{"compound": "Sr-doped monoclinic Hf0.25Zr0.75O2 (P21/c) with Sr on 6.25% of cation sites and charge-compensating vacancies on 3.12% of O sites", "system": "stress-free, Zr23Hf7Sr2O62 SQS supercell, one configuration", "method": "DFT-PBEsol", "remark": "not checked against measurements", "pseudocubic lattice parameter, shortest axis [angstrom]": 5.127, "intermediate axis length of the pseudocubic unit cell [angstrom]": 5.241, "longest pseudocubic lattice parameter [angstrom]": 5.301}
{"compound": "scandium and phosphorus co-doped Hf0.5Zr0.5O2, monoclinic P21/c polymorph, 6.25% and 6.25% of cation sites respectively", "system": "stress-free, Hf14Zr14Sc2P2O64 SQS supercell, one configuration", "method": "DFT (LDA)", "remark": "not checked against measurements", "pseudocubic lattice parameter, shortest axis [angstrom]": 5.096, "intermediate axis length of the pseudocubic unit cell [angstrom]": 5.108, "longest pseudocubic lattice parameter [angstrom]": 5.276}
{"compound": "silicon and cerium co-doped Hf0.5Zr0.5O2, monoclinic P21/c polymorph, 6.25% and 6.25% of cation sites respectively", "system": "stress-free, Hf14Zr14Si2Ce2O64 SQS supercell, one configuration", "method": "DFT-r2SCAN", "remark": "not checked against measurements; the monoclinic phase is strongly distorted", "pseudocubic lattice parameter, shortest axis [angstrom]": 5.148, "intermediate axis length of the pseudocubic unit cell [angstrom]": 5.151, "longest pseudocubic lattice parameter [angstrom]": 5.391}
{"compound": "antipolar orthorhombic (Pbca) Hf0.75Zr0.25O2 with Ti on 6.25% of the cation sites", "system": "stress-free, one quasi-random Hf23Zr7Ti2O64 cell", "method": "DFT-PBEsol", "remark": "not checked against measurements", "pseudocubic lattice parameter, shortest axis [angstrom]": 4.979, "intermediate axis length of the pseudocubic unit cell [angstrom]": 5.037, "longest pseudocubic lattice parameter [angstrom]": 5.209}
{"compound": "polar orthorhombic ZrO2 (space group 29) with cation-site Nd at 6.25% and compensating O vacancies on 1.56% of the O sublattice", "system": "in-plane lattice fixed to the polar phase's (111) plane at 0% biaxial strain, most stable orientation of this phase, one Zr30Nd2O63 special quasirandom structure", "method": "r²SCAN+rVV10", "remark": "not checked against measurements", "pseudocubic lattice parameter, shortest axis [angstrom]": 5.085, "intermediate axis length of the pseudocubic unit cell [angstrom]": 5.127, "longest pseudocubic lattice parameter [angstrom]": 5.290}
{"compound": "monoclinic (P21/c) ZrO2 with Ba on 6.25% of the cation sites and Ta on 12.5% of the cation sites", "system": "stress-free, one quasi-random Zr26Ta4Ba2O64 cell", "method": "DFT-r2SCAN", "remark": "not checked against measurements", "pseudocubic lattice parameter, shortest axis [angstrom]": 5.208, "intermediate axis length of the pseudocubic unit cell [angstrom]": 5.230, "longest pseudocubic lattice parameter [angstrom]": 5.364}
{"compound": "polar orthorhombic (Pca21) Hf0.5Zr0.5O2 with Sr on 3.12% of the cation sites and compensating vacancies on 1.56% of the O sites", "system": "clamped to the polar phase's (001) plane at +1% biaxial strain, in its own lowest orientation, one quasi-random Zr16Hf15SrO63 cell", "method": "DFT (LDA)", "remark": "not checked against measurements", "pseudocubic lattice parameter, shortest axis [angstrom]": 4.977, "intermediate axis length of the pseudocubic unit cell [angstrom]": 5.053, "longest pseudocubic lattice parameter [angstrom]": 5.259}
{"compound": "antipolar orthorhombic (Pbca) HfO2 with Sr on 6.25% of the cation sites and compensating vacancies on 3.12% of the O sites", "system": "clamped to the polar phase's (111) plane at 0% biaxial strain, in its own lowest orientation, one quasi-random Hf30Sr2O62 cell", "method": "DFT (LDA)", "remark": "not checked against measurements", "pseudocubic lattice parameter, shortest axis [angstrom]": 4.980, "intermediate axis length of the pseudocubic unit cell [angstrom]": 5.073, "longest pseudocubic lattice parameter [angstrom]": 5.200}
{"compound": "erbium-doped HfO2, antipolar orthorhombic phase (Pbca), 6.25% of cation sites doped, 1.56% of oxygen sites vacant as compensation", "system": "in-plane lattice fixed to the polar phase's (001) plane at +2% biaxial strain, most stable orientation of this phase, one Hf30Er2O63 special quasirandom structure", "method": "DFT-PBEsol", "remark": "not checked against measurements", "pseudocubic lattice parameter, shortest axis [angstrom]": 4.945, "intermediate axis length of the pseudocubic unit cell [angstrom]": 5.132, "longest pseudocubic lattice parameter [angstrom]": 5.345}
{"compound": "Ca-doped monoclinic Hf0.25Zr0.75O2 (P21/c) with Ca on 6.25% of cation sites and charge-compensating vacancies on 3.12% of O sites", "system": "stress-free, Zr23Hf7Ca2O62 SQS supercell, one configuration", "method": "DFT-PBEsol", "remark": "not checked against measurements", "pseudocubic lattice parameter, shortest axis [angstrom]": 5.135, "intermediate axis length of the pseudocubic unit cell [angstrom]": 5.218, "longest pseudocubic lattice parameter [angstrom]": 5.302}
{"compound": "tetragonal (P42/nmc) ZrO2 with Si on 3.12% of the cation sites and Ce on 3.12% of the cation sites", "system": "stress-free, one quasi-random Zr30SiCeO64 cell", "method": "DFT-PBEsol", "remark": "not checked against measurements", "pseudocubic lattice parameter, shortest axis [angstrom]": 5.072, "intermediate axis length of the pseudocubic unit cell [angstrom]": 5.078, "longest pseudocubic lattice parameter [angstrom]": 5.169}
{"compound": "magnesium and tantalum co-doped Hf0.5Zr0.5O2, monoclinic P21/c polymorph, 6.25% and 12.5% of cation sites respectively", "system": "stress-free, Hf13Zr13Ta4Mg2O64 SQS supercell, one configuration", "method": "DFT-PBEsol", "remark": "not checked against measurements", "pseudocubic lattice parameter, shortest axis [angstrom]": 5.087, "intermediate axis length of the pseudocubic unit cell [angstrom]": 5.164, "longest pseudocubic lattice parameter [angstrom]": 5.267}
{"compound": "P21/c monoclinic ZrO2 in which N occupies 3.12% and Cl occupies 3.12% of the anion sites", "system": "Zr32O60N2Cl2 periodic cell, no epitaxial constraint, relaxed lattice", "method": "DFT-r2SCAN", "remark": "not checked against measurements", "pseudocubic lattice parameter, shortest axis [angstrom]": 5.191, "intermediate axis length of the pseudocubic unit cell [angstrom]": 5.274, "longest pseudocubic lattice parameter [angstrom]": 5.327}
{"compound": "aluminum-doped Hf0.5Zr0.5O2, antipolar orthorhombic phase (Pbca), 12.5% of cation sites doped, 3.12% of oxygen sites vacant as compensation", "system": "in-plane lattice fixed to the polar phase's (001) plane at +2% biaxial strain, most stable orientation of this phase, one Hf14Zr14Al4O62 special quasirandom structure", "method": "DFT-PBEsol", "remark": "not checked against measurements", "pseudocubic lattice parameter, shortest axis [angstrom]": 4.890, "intermediate axis length of the pseudocubic unit cell [angstrom]": 5.095, "longest pseudocubic lattice parameter [angstrom]": 5.322}
{"compound": "polar orthorhombic ZrO2 (space group 29) with cation-site La at 6.25% and compensating O vacancies on 1.56% of the O sublattice", "system": "in-plane lattice fixed to the polar phase's (001) plane at 0% biaxial strain, most stable orientation of this phase, one Zr30La2O63 special quasirandom structure", "method": "DFT (LDA)", "remark": "not checked against measurements", "pseudocubic lattice parameter, shortest axis [angstrom]": 5.041, "intermediate axis length of the pseudocubic unit cell [angstrom]": 5.077, "longest pseudocubic lattice parameter [angstrom]": 5.239}
{"compound": "polar orthorhombic HfO2 (space group 29) with cation-site Gd at 6.25% and compensating O vacancies on 1.56% of the O sublattice", "system": "in-plane lattice fixed to the polar phase's (111) plane at +3% biaxial strain, most stable orientation of this phase, one Hf30Gd2O63 special quasirandom structure", "method": "DFT-r2SCAN", "remark": "not checked against measurements", "pseudocubic lattice parameter, shortest axis [angstrom]": 5.124, "intermediate axis length of the pseudocubic unit cell [angstrom]": 5.133, "longest pseudocubic lattice parameter [angstrom]": 5.338}
{"compound": "polar orthorhombic HfO2 (space group 29) with cation-site Sc at 6.25% and compensating O vacancies on 1.56% of the O sublattice", "system": "in-plane lattice fixed to the polar phase's (111) plane at -3% biaxial strain, most stable orientation of this phase, one Hf30Sc2O63 special quasirandom structure", "method": "DFT-r2SCAN", "remark": "not checked against measurements", "pseudocubic lattice parameter, shortest axis [angstrom]": 4.986, "intermediate axis length of the pseudocubic unit cell [angstrom]": 5.024, "longest pseudocubic lattice parameter [angstrom]": 5.168}
{"compound": "tetragonal (P42/nmc) ZrO2:Pr with Pr at a cation-site fraction of 12.5% and compensating V_O at an O-site fraction of 3.12%", "system": "stress-free, Zr28Pr4O62 SQS supercell, one configuration", "method": "DFT-PBEsol", "remark": "not checked against measurements", "pseudocubic lattice parameter, shortest axis [angstrom]": 5.137, "intermediate axis length of the pseudocubic unit cell [angstrom]": 5.140, "longest pseudocubic lattice parameter [angstrom]": 5.173}
{"compound": "monoclinic (P21/c) Hf0.75Zr0.25O2 with Ge on 3.12% of the cation sites", "system": "stress-free, one quasi-random Hf23Zr8GeO64 cell", "method": "DFT-HSE06", "remark": "not checked against measurements", "pseudocubic lattice parameter, shortest axis [angstrom]": 5.124, "intermediate axis length of the pseudocubic unit cell [angstrom]": 5.156, "longest pseudocubic lattice parameter [angstrom]": 5.321}
{"compound": "yttrium- and vanadium-codoped HfO2, space group Pbcn (No. 60), cation-site fractions 9.38% Y and 9.38% V", "system": "stress-free, Hf26Y3V3O64 SQS supercell, one configuration", "method": "DFT-PBEsol", "remark": "not checked against measurements", "pseudocubic lattice parameter, shortest axis [angstrom]": 4.915, "intermediate axis length of the pseudocubic unit cell [angstrom]": 5.170, "longest pseudocubic lattice parameter [angstrom]": 5.666}
{"compound": "barium- and molybdenum-codoped HfO2, space group Pbcn (No. 60), cation-site fractions 6.25% Ba and 6.25% Mo", "system": "stress-free, Hf28Ba2Mo2O64 SQS supercell, one configuration", "method": "DFT-r2SCAN", "remark": "not checked against measurements", "pseudocubic lattice parameter, shortest axis [angstrom]": 4.960, "intermediate axis length of the pseudocubic unit cell [angstrom]": 5.225, "longest pseudocubic lattice parameter [angstrom]": 5.750}
{"compound": "cation-anion co-doped HfO2 (Sc on 3.12% of metal sites, H on 1.56% of anion sites) in the antipolar orthorhombic Pbca phase", "system": "stress-free, Hf31ScO63H SQS supercell, one configuration", "method": "DFT-r2SCAN", "remark": "not checked against measurements", "pseudocubic lattice parameter, shortest axis [angstrom]": 5.005, "intermediate axis length of the pseudocubic unit cell [angstrom]": 5.064, "longest pseudocubic lattice parameter [angstrom]": 5.225}
{"compound": "polar orthorhombic HfO2 (space group 29) with cation-site Nd at 6.25% and compensating O vacancies on 1.56% of the O sublattice", "system": "in-plane lattice fixed to the polar phase's (111) plane at +2% biaxial strain, most stable orientation of this phase, one Hf30Nd2O63 special quasirandom structure", "method": "r²SCAN+rVV10", "remark": "not checked against measurements", "pseudocubic lattice parameter, shortest axis [angstrom]": 5.085, "intermediate axis length of the pseudocubic unit cell [angstrom]": 5.115, "longest pseudocubic lattice parameter [angstrom]": 5.301}
{"compound": "strontium-doped HfO2, antipolar orthorhombic phase (Pbca), 3.12% of cation sites doped, 1.56% of oxygen sites vacant as compensation", "system": "in-plane lattice fixed to the polar phase's (001) plane at +2% biaxial strain, most stable orientation of this phase, one Hf31SrO63 special quasirandom structure", "method": "DFT (LDA)", "remark": "not checked against measurements", "pseudocubic lattice parameter, shortest axis [angstrom]": 4.886, "intermediate axis length of the pseudocubic unit cell [angstrom]": 5.082, "longest pseudocubic lattice parameter [angstrom]": 5.297}